- aqueous cleavage of the Si-O bond of Si(OH)₂-O in the ring Si(OH)₂O(SiH₂O)₃ (a cluster model of SiO₂) by H₃PO₄, 3 further explicit waters, etchant at 1 mol/L, an alternative to the lowest path found, associative path: PBE0-D3(BJ)/SMD//B3LYP-D4 (remark: this method missed its lab check) Gibbs energy barrier at 25 °C (largest rise from the reactants or any minimum reached first) 74.2 kJ/mol